Computed values

[vdW-DF-cx] Pb3SiSe [#156]: formation enthalpy = 0.02 eV/atom